Computed values

1. Ba3C [P6_3/mcm], -0.5% biaxial strain in the (0001) plane: PET-OMat-S (machine-learned potential) E(ε) − E(0) 0.267 meV atom⁻¹, average in-plane stress (tensile positive) -0.175 GPa
2. Mg2MnAs2O8 [P21/c]: PBE+U magnetic moment 0.0 μ_B/atom
3. Y2HfTiO7 [Cm], at 10 GPa: DFT-r2SCAN (remark: doubtful) electron band mass 3.00 m0
4. LuTaS2Se2 [Pm]: DFT (LDA) mean density of states in a window of roughly ±0.2 eV centred on E_F 0.126 states/eV per atom